Task: estimate the optB88-vdW//rev-vdW-DF2 result for Al(CH3CH(CH2)CH3)2(acac) adsorbed on Al-terminated NiAl(100) (acac: acetylacetonate) (remark: the same calculation in rev-vdW-DF2 missed its lab check on binding energies).
Answer: harmonic free energy of adsorption at 10 Pa (200 °C) -1.99 eV, harmonic free energy of adsorption at 10 Pa (300 °C) -1.64 eV and harmonic free energy of adsorption at 10 Pa (400 °C) -1.29 eV

Q: What does optB88-vdW//rev-vdW-DF2 give for SiF<sub>4</sub> adspecies on the Si termination of Mo<sub>5</sub>Si<sub>3</sub>(110) (remark: the same calculation in rev-vdW-DF2 missed its lab check on binding energies)?
A: The harmonic free energy of adsorption at 10 Pa (200 °C) is 0.77 eV, the harmonic free energy of adsorption at 10 Pa (300 °C) is 0.98 eV and the harmonic free energy of adsorption at 10 Pa (400 °C) is 1.18 eV.

Q: What does rev-vdW-DF2 give for CH<sub>3</sub>Cl on Al/Cu-terminated η2-CuAl(001) (axis setting b < c < a) (remark: this method missed its lab check on binding energies)?
A: The harmonic free energy of adsorption at 10 Pa (200 °C) is 0.62 eV, the harmonic free energy of adsorption at 10 Pa (300 °C) is 0.83 eV and the harmonic free energy of adsorption at 10 Pa (400 °C) is 1.03 eV.

Task: estimate the optB88-vdW//rev-vdW-DF2 result for N(CH<sub>3</sub>)<sub>3</sub> on Al-terminated ZrAl<sub>3</sub>(110) with the ZrAl₃-type (D0₂₃) structure (remark: the same calculation in rev-vdW-DF2 missed its lab check on binding energies).
Answer: harmonic free energy of adsorption at 10 Pa (200 °C) 0.08 eV, harmonic free energy of adsorption at 10 Pa (300 °C) 0.33 eV and harmonic free energy of adsorption at 10 Pa (400 °C) 0.57 eV

Q: What does optB88-vdW//rev-vdW-DF2 give for HfF<sub>3</sub>/HfSi(210) (Si termination, lattice parameters b < c < a) (remark: the same calculation in rev-vdW-DF2 missed its lab check on binding energies)?
A: The harmonic free energy of adsorption at 10 Pa (200 °C) is -1.88 eV, the harmonic free energy of adsorption at 10 Pa (300 °C) is -1.61 eV and the harmonic free energy of adsorption at 10 Pa (400 °C) is -1.33 eV.

Task: estimate the r2SCAN+rVV10//rev-vdW-DF2 result for Al(N(CH3)2)2Cl adsorbed on Al/Ru-terminated RuAl(110) (remark: the same calculation in rev-vdW-DF2 missed its lab check on binding energies; the slab's lower magnetic state isn't used).
Answer: harmonic free energy of adsorption at 10 Pa (200 °C) -1.76 eV, harmonic free energy of adsorption at 10 Pa (300 °C) -1.45 eV and harmonic free energy of adsorption at 10 Pa (400 °C) -1.13 eV

Q: What does rev-vdW-DF2 give for the cyclic fragment cyclo[CH<sub>2</sub>CH<sub>2</sub>CH<sub>2</sub>CH<sub>2</sub>CH<sub>2</sub>] adsorbed at the Mo/Si-terminated (110) facet of tetragonal MoSi<sub>2</sub> (remark: this method missed its lab check on binding energies)?
A: The harmonic free energy of adsorption at 10 Pa (200 °C) is 0.54 eV, the harmonic free energy of adsorption at 10 Pa (300 °C) is 0.78 eV and the harmonic free energy of adsorption at 10 Pa (400 °C) is 1.02 eV.

Task: estimate the r2SCAN+rVV10//rev-vdW-DF2 result for Ru(C2H5)Cp(CO)2 adsorbed on Ru(10-11) (remark: the same calculation in rev-vdW-DF2 missed its lab check on binding energies; some starts fell apart, so it may be short-lived).
Answer: harmonic free energy of adsorption at 10 Pa (200 °C) -2.66 eV, harmonic free energy of adsorption at 10 Pa (300 °C) -2.32 eV and harmonic free energy of adsorption at 10 Pa (400 °C) -2.00 eV

Q: What does optB88-vdW//rev-vdW-DF2 give for BH<sub>3</sub> on the (111) surface of platinum (remark: the same calculation in rev-vdW-DF2 missed its lab check on binding energies)?
A: The harmonic free energy of adsorption at 10 Pa (200 °C) is -0.96 eV, the harmonic free energy of adsorption at 10 Pa (300 °C) is -0.71 eV and the harmonic free energy of adsorption at 10 Pa (400 °C) is -0.47 eV.

Q: What does r2SCAN+rVV10//rev-vdW-DF2 give for Ni(iPr-dad)2 adsorbed on Al-terminated Ni2Al3(10-11) (iPr-dad: 1,4-diisopropyl-1,4-diazabutadiene) (remark: the same calculation in rev-vdW-DF2 missed its lab check on binding energies)?
A: The harmonic free energy of adsorption at 10 Pa (200 °C) is -1.16 eV, the harmonic free energy of adsorption at 10 Pa (300 °C) is -0.85 eV and the harmonic free energy of adsorption at 10 Pa (400 °C) is -0.54 eV.

Q: What does r2SCAN+rVV10//rev-vdW-DF2 give for SiF<sub>3</sub>N(CH<sub>3</sub>)<sub>2</sub> adsorbed on the (131) surface of C54-phase TiSi<sub>2</sub> with mixed Si/Ti termination (lattice parameters a < b < c) (remark: the same calculation in rev-vdW-DF2 missed its lab check on binding energies)?
A: The harmonic free energy of adsorption at 10 Pa (200 °C) is 0.15 eV.

Task: estimate the rev-vdW-DF2 result for Al(CH<sub>3</sub>CH(CH<sub>2</sub>)CH<sub>3</sub>)2(Me-amd)(ads) on Al<sub>3</sub>Sc(111) (Al/Sc termination) (Me-amd: N,N'-dimethylacetamidinate) (remark: this method missed its lab check on binding energies).
Answer: harmonic free energy of adsorption at 10 Pa (200 °C) 0.08 eV